First-principles data

dissociative electron ionisation of an isolated MoCl5(NCO) molecule giving neutral MoCl4(NCO), Cl⁺ and 2 outgoing electrons by r2SCAN-D4//ωB97X-D3(BJ) (remark: not checked against measurements) → minimum energy thermochemically required for the reaction at 0 K 14.83 eV
the gas-phase dissociative ionization e⁻ + CF3SF5 → SF4CF3 + F⁺ + 2 e⁻, parent molecule: trifluoromethylsulfur pentafluoride by ωB97M-V//ωB97X-D3(BJ) (remark: not checked against measurements) → minimum energy thermochemically required for the reaction at 0 K 21.78 eV
amorphous Ta2O5 film surface with an areal OH density of 4.7/nm², reaction [C2H3O2]* + MoO2Cl2 → Cl* + [C2H3O2]MoO2Cl* at a full inhibitor layer of acetic acid (bound by AcOH + OH* → C2H3O2* + H2O; 3.9 per nm²), A = 1.27 nm², P = 10 Pa by transition-state theory on HSE06-D3(BJ)//r2SCAN+rVV10 (remark: not checked against measurements; a lower path may exist; from a constrained structure, not a true saddle; in the adsorbed product the ligand only bridges to the surface; one patch of a glass that a learned potential made; the product can fall back, so it assumes a further step that takes 1 s; the reference layer relaxed to a lower form; the slab has a lower form; the top may be a constrained point on the way into the layer; with estimated vibrations) → log10 of the net rate per site in s⁻¹ at 250 °C, ignoring competing reactions -6.7, log10 of the net rate per site in s⁻¹ at 400 °C, ignoring competing reactions -8.5, log10 of the net rate per site in s⁻¹ at 550 °C, ignoring competing reactions -9.7
gaseous ZrCpCl2, name: dichloro(cyclopentadienyl)zirconium by B2GP-PLYP-D3(BJ)//ωB97X-D3(BJ) (remark: not checked against measurements; a ground state's spin is unsure) → AEA 0.85 eV, vertical detachment energy (VDE) of the anion 1.09 eV
gas-phase DEA pathway from Si(GeH3)F3 to the fragment anion GeH3⁻ and its neutral counterpart SiF3 by PBE0-D3(BJ)//ωB97X-D3(BJ) (remark: not checked against measurements) → minimum energy thermochemically required for the reaction at 0 K 1.73 eV
(O2)_i in amorphous In–Ga–Zn–O (In:Ga:Zn = 1:1:4), void-edge site that at charge 0 holds triplet O2 bound end-on to Zn, O–Zn = 2.48 Å, distal O not bonded to a metal by DD-PBE0 (remark: a learned potential made the glass; not checked against measurements, and a related check on crystals missed; one site in one model) → (0/2-) defect level below the bottom of the conduction band 0.95 eV, (0/-) defect level below the bottom of the conduction band 1.04 eV, (-/2-) defect level below the bottom of the conduction band 0.86 eV
gas-phase fragmentation [SiH2(OH)2]⁺ → [SiH2(OH)]⁺ + OH by ωB97M-V//ωB97X-D3(BJ) (remark: not checked against measurements) → energy change on dissociation at 0 K 2.23 eV
zinc-blende Ge0.5Si0.5 [F-43m], N_Ge, ordered host, q = 0, spin moment 1 μ_B per defect, N relaxes away from the lattice site, n_def = 1 × 10²⁰ cm⁻³ by PBEsol (partly with r2SCAN force constants) + T-matrix and Boltzmann transport (remark: the same calculation in r2SCAN missed its lab check; leaves out scattering by the defect's spin or reorientation; from a small supercell, whose images affect the defect strongly; the real, disordered material conducts heat much less well) → average mass-only phonon-defect scattering rate at 0.5 THz 0.0076 ns⁻¹, average mass-only phonon-defect scattering rate at 1 THz 0.12 ns⁻¹, average mass-only phonon-defect scattering rate at 1.5 THz 0.63 ns⁻¹, average mass-only phonon-defect scattering rate at 2 THz 2.4 ns⁻¹, average mass-only phonon-defect scattering rate at 3 THz 25 ns⁻¹, average mass-only phonon-defect scattering rate at 4 THz 59 ns⁻¹